Ga4SnSb2Se [I-4], carriers: holes
functional: HSE06 with spin-orbit coupling where it matters, at 300 K
hole density-of-states effective mass (HSE06): 0.18 m_e

BaCdPF [P4/nmm]
functional: HSE06 with spin-orbit coupling where it matters, at 300 K
hole density-of-states effective mass (HSE06): 1.61 m_e

BaSc<sub>2</sub>Te<sub>4</sub> [Pnma]
functional: HSE06 with spin-orbit coupling where it matters, at 300 K
hole density-of-states effective mass (HSE06): 0.39 m_e

CdZn2Se3 [Cc]
functional: HSE06 with spin-orbit coupling where it matters, at 300 K
hole density-of-states effective mass (HSE06): 0.92 m_e

In<sub>3</sub>AlSb<sub>4</sub> [P-43m]
functional: HSE06 with spin-orbit coupling where it matters, at 300 K
hole density-of-states effective mass (HSE06): 0.55 m_e

CuGa<sub>3</sub>As<sub>2</sub>Te<sub>2</sub> [P-4m2]
functional: HSE06 with spin-orbit coupling where it matters, at 300 K
hole density-of-states effective mass (HSE06): 0.28 m_e

CuAlSiSe<sub>4</sub> [I-4]
functional: HSE06 with spin-orbit coupling where it matters, at 300 K
hole density-of-states effective mass (HSE06): 2.45 m_e